First-principles data

r2SCAN+D3(BJ)-ATM predicts that C_i^{×} in Al3Ru4B2 [P4/mmm, tetragonal] (calculated in a cell of 36 atoms) has a density of states within about 0.4 eV of the Fermi level of 0.258 states/eV per atom.

vdW-DF-C09 predicts that a (001)-cut slab of InAgSr3 (thickness ≈ 11 Å, indexed as {110} in the underlying tetragonal cell, Sn substituted for the outermost In) (remark: doubtful) has a density of states within about 0.2 eV of the Fermi level of 0.714 states/eV per atom.

HSE06 predicts that Li substituting for Cu (next to 4 Al and 4 Cu) in β1-Cu3Al [Fm-3m] (8.33% Li) (remark: doubtful) has a density of states within about 0.4 eV of the Fermi level of 0.249 states/eV per atom.

vdW-DF2 gives BiNa3 [P-3c1, trigonal] (remark: doubtful: it includes the strain energy of another functional's geometry) an energy of formation of -0.46 eV/atom. When BiNa3 (P63/mmc) is measured, the formation enthalpy is -190.5 kJ/mol.

LDA predicts that a (110) slab of ZnNi2V [P4/mmm, tetragonal] (9.0-Å-thick slab) has a density of states within about 0.2 eV of the Fermi level of 0.775 states/eV per atom.

HSE06 gives CuIrCa4 [C2/c, monoclinic] a calculated band gap of 0.00 eV.

r2SCAN predicts that a (100) slab of AlAu3Pd4 [I4/mmm, tetragonal] (4.1-Å-thick slab) has a surface energy of 1.37 J/m2.

HSE06 predicts that P_Se in a sheet of TeSe2 (substitution level 1/24) has a calculated widest gap near the Fermi level of 1.981 eV and a calculated gap between filled and empty levels of 0.000 eV.

HSE06 predicts that a (11-20) slab of Cu4Ag2Pt [R3m, rhombohedral] (4.1-Å-thick slab) has a work function of 4.39 eV.

r2SCAN gives Cu_Ni in Ni2CaO5 [Pmmn, orthorhombic] (substitution level 1/8) a density of states within about 0.4 eV of the Fermi level of 0.259 states/eV per atom, a spin polarisation near the Fermi level of 27.71 %, a net spin moment of the cell of 7.111 μB and a largest spin moment on one atom of 0.837 μB.

r2SCAN gives a (110) slab of AuSrAs [I41md, tetragonal] (12.4-Å-thick slab) a surface energy of 0.60 J/m2.

N12 gives Bi_In in In2Ti5N3 [R-3m, rhombohedral] (substitution level 1/8) a density of states within about 0.4 eV of the Fermi level of 0.583 states/eV per atom.

PBEsol gives a (11-20) slab of Rh2SrO6 [P-31m, trigonal] (10.4-Å-thick slab) a net moment of 0.06 μB/atom.

PBEsol predicts that a (100) slab of RhV [Cmmm, orthorhombic] (11.5-Å-thick slab) has a surface energy of 3.21 J/m2.

PBEsol gives a (10-11) slab of Au3Pt2 [R-3m, rhombohedral] (9.8-Å-thick slab) a surface energy of 1.56 J/m2.

r2SCAN+SOC predicts that Ag substituting for Pt (next to 12 Pt) in MgPt7 [Fm-3m] (1 in 28) (remark: doubtful: it includes the strain energy of another functional's geometry) has a substitution energy of 0.55 eV.